Simulation summary

When Mo2Fe2IrPt2 in I4/mmm, #139 is calculated with r2SCAN, the average volume per atom is 14.3 A^3/atom.
When Bi4TeS5 in Pmc21 is calculated with r2SCAN+rVV10, the average volume per atom is 28.0 A^3/atom.
When FeCN3H6S2 in P21/c is calculated with r2SCAN+rVV10, the average volume per atom is 11.6 A^3/atom.
We ran r2SCAN on Hf4VO8 in Pmmn, #59 and found that its average volume per atom is 12.2 A^3/atom.